| crystal | symmetry | functional | result |
|---|---|---|---|
| Bi3AsTe6 | #160 | HSE06 | calculated smallest direct gap 0.48 eV |
| HgZn7(O2)8 | #148 | r²SCANh | atomic volume 10.0 Å³ per atom |
| Ge2Sb2Se5 | #11 | HSE06 | calculated smallest direct gap 0.46 eV; calculated band gap with SOC 0.41 eV |
| Au8NbO4(AsO4)7 | #5 | r2SCAN | crystal density 5.96 g/cc; energy above the lowest-energy combination of other phases 26 meV per atom; cohesive energy per atom 3.87 eV per atom |